Calculated properties

r2SCAN predicts that the Ge 3d core level of A15 V₃Ge [Pm3̄n, #223] (reference: germanium, in space group 227) has a binding energy from the Fermi level of 28.15 eV, a binding energy shift of -1.21 eV, an initial state part of the shift of -0.97 eV and a screening part of the shift of -0.24 eV.
r2SCAN gives the S 2p core level of dihafnium sulfide [P6₃/mmc, #194] (reference: 2H-TaS2, in space group 194) a binding energy from the Fermi level of 163.18 eV, a binding energy shift of 2.37 eV, an initial state part of the shift of 2.06 eV and a screening part of the shift of 0.31 eV.
r2SCAN predicts that the Zr 3d core level of Al₃Zr₅C [P6₃/mcm, #193] (reference: zirconium, in space group 194) has a binding energy from the Fermi level of 178.57 eV, a binding energy shift of -0.23 eV, an initial state part of the shift of -0.38 eV and a screening part of the shift of 0.15 eV.
HSE06 gives the Ni 2p3/2 core level of TiNiTe₂ [Pmna, #53] a binding energy from the Fermi level of 850.38 eV.
r2SCAN gives the Ta 4f core level of monoclinic tantalum trisulfide (reference: tantalum, in space group 229) a binding energy from the Fermi level of 24.05 eV, a binding energy shift of 2.45 eV, an initial state part of the shift of 2.42 eV and a screening part of the shift of 0.03 eV.
r2SCAN predicts that the P 2p core level of rock-salt yttrium monophosphide (reference: CoP, in space group 62) has a binding energy from the Fermi level of 126.82 eV, a binding energy shift of -2.68 eV, an initial state part of the shift of -2.91 eV and a screening part of the shift of 0.23 eV.
r2SCAN gives the Ga 2p core level of Zr4GaN2 [Cmcm] (reference: gallium, in space group 64) a binding energy from the Fermi level of 1115.76 eV, a binding energy shift of -0.64 eV, an initial state part of the shift of -0.44 eV and a screening part of the shift of -0.20 eV.
r2SCAN predicts that the Al 2p core level of B20 AlPd (reference: aluminium, in space group 225) has a binding energy from the Fermi level of 72.57 eV, a binding energy shift of -0.13 eV, an initial state part of the shift of -0.45 eV and a screening part of the shift of 0.31 eV.
r2SCAN gives the Y 3d core level of PdYSi [Pmmn, #59] (reference: yttrium, in space group 194) a binding energy from the Fermi level of 156.03 eV, a binding energy shift of 0.23 eV, an initial state part of the shift of -0.15 eV and a screening part of the shift of 0.38 eV.
r2SCAN predicts that the Mo 3d core level of MoTi₇N₈ [Fm3̄m, #225] (reference: molybdenum, in space group 229) has a binding energy from the Fermi level of 228.38 eV, a binding energy shift of 0.48 eV, an initial state part of the shift of 0.82 eV and a screening part of the shift of -0.34 eV.
r2SCAN gives the Mn 2p core level of In₄MnAgS₈ [R3m, #160] (reference: ferromagnetic MnP, in space group 62) a binding energy from the Fermi level of 639.43 eV, a binding energy shift of 0.73 eV, an initial state part of the shift of -0.06 eV and a screening part of the shift of 0.79 eV.
r2SCAN predicts that the Al 2p core level of Al₂₁Pd₈ [I4₁/a, #88] (reference: aluminium, in space group 225) has a binding energy from the Fermi level of 72.93 eV, a binding energy shift of 0.23 eV, an initial state part of the shift of 0.12 eV and a screening part of the shift of 0.11 eV.
r2SCAN gives the Nb 3d core level of Nb5B6 [Cmmm] (reference: niobium, in space group 229) a binding energy from the Fermi level of 203.36 eV, a binding energy shift of 1.06 eV, an initial state part of the shift of 0.90 eV and a screening part of the shift of 0.16 eV.
r2SCAN predicts that the Ir 4f core level of A15 IrCr₃ (reference: iridium, in space group 225) has a binding energy from the Fermi level of 60.16 eV, a binding energy shift of -0.64 eV, an initial state part of the shift of -0.79 eV and a screening part of the shift of 0.15 eV.
HSE06 predicts that the Nb 3d5/2 core level of A15 IrNb₃ has a binding energy from the Fermi level of 201.92 eV.
r2SCAN predicts that the Sn 3d core level of BaPdSn3 [I4mm] (reference: white tin, in space group 141) has a binding energy from the Fermi level of 484.87 eV, a binding energy shift of -0.03 eV, an initial state part of the shift of -0.13 eV and a screening part of the shift of 0.10 eV.
r2SCAN gives the Fe 2p core level of L10 iron palladium (reference: LaFePO, in space group 129) a binding energy from the Fermi level of 707.36 eV, a binding energy shift of 0.56 eV, an initial state part of the shift of 0.69 eV and a screening part of the shift of -0.13 eV.
r2SCAN gives the C 1s core level of GaMo₂C MAX phase [P6₃/mmc, #194] (reference: graphite, in space group 194) a binding energy from the Fermi level of 283.72 eV, a binding energy shift of -0.68 eV, an initial state part of the shift of 0.50 eV and a screening part of the shift of -1.18 eV.
r2SCAN predicts that the Sn 3d core level of A15 SnTa₃ (reference: white tin, in space group 141) has a binding energy from the Fermi level of 484.51 eV, a binding energy shift of -0.39 eV, an initial state part of the shift of -0.63 eV and a screening part of the shift of 0.24 eV.
r2SCAN predicts that the Ni 2p core level of CaNi5 [P6/mmm] (reference: NiAl, in space group 221) has a binding energy from the Fermi level of 852.02 eV, a binding energy shift of -0.78 eV, an initial state part of the shift of -0.28 eV and a screening part of the shift of -0.50 eV.
HSE06 predicts that the Al 2p3/2 core level of B2 NiAl [Pm-3m] has a binding energy from the Fermi level of 72.58 eV.
r2SCAN predicts that the As 3d core level of niobium arsenide [I4₁md, #109] (reference: arsenic, in space group 166) has a binding energy from the Fermi level of 40.54 eV, a binding energy shift of -1.16 eV, an initial state part of the shift of -1.16 eV and a screening part of the shift of 0.00 eV.
r2SCAN predicts that the In 3d core level of Pd2In3 [P-3m1] (reference: indium, in space group 139) has a binding energy from the Fermi level of 443.97 eV, a binding energy shift of 0.07 eV, an initial state part of the shift of -0.02 eV and a screening part of the shift of 0.09 eV.
r2SCAN gives the Mo 3d core level of Chevrel-phase Mo₆YS₈ [R3̄, #148] (reference: molybdenum, in space group 229) a binding energy from the Fermi level of 227.35 eV, a binding energy shift of -0.55 eV, an initial state part of the shift of -0.53 eV and a screening part of the shift of -0.02 eV.
r2SCAN gives the O 1s core level of Ti₄O₃N [Pm3̄m, #221] (reference: IrO2, in space group 136) a binding energy from the Fermi level of 532.20 eV, a binding energy shift of 2.20 eV, an initial state part of the shift of 1.76 eV and a screening part of the shift of 0.44 eV.
HSE06 predicts that the Ta 4f7/2 core level of AlB2-type tantalum diboride has a binding energy from the Fermi level of 23.52 eV.
r2SCAN predicts that the Au 4f core level of Au₂Y₇Te₂ [Imm2, #44] (reference: gold, in space group 225) has a binding energy from the Fermi level of 84.92 eV, a binding energy shift of 0.92 eV, an initial state part of the shift of 1.08 eV and a screening part of the shift of -0.16 eV.
HSE06 predicts that the Si 2p3/2 core level of dizirconium silicide [I4/mcm, #140] has a binding energy from the Fermi level of 98.30 eV.
r2SCAN gives the C 1s core level of AlTi₂C MAX phase [P6₃/mmc, #194] (reference: graphite, in space group 194) a binding energy from the Fermi level of 281.60 eV, a binding energy shift of -2.80 eV, an initial state part of the shift of -1.66 eV and a screening part of the shift of -1.14 eV.
HSE06 predicts that the Si 2p3/2 core level of orthorhombic platinum silicide has a binding energy from the Fermi level of 100.47 eV.
r2SCAN predicts that the Rh 3d core level of In₃RhMgCa [Pmma, #51] (reference: rhodium, in space group 225) has a binding energy from the Fermi level of 306.49 eV, a binding energy shift of -0.71 eV, an initial state part of the shift of -1.13 eV and a screening part of the shift of 0.42 eV.
r2SCAN predicts that the Si 2p core level of ZrSi2-type hafnium disilicide (reference: silicon, in space group 227) has a binding energy from the Fermi level of 99.23 eV, a binding energy shift of 0.44 eV, an initial state part of the shift of 0.80 eV and a screening part of the shift of -0.37 eV.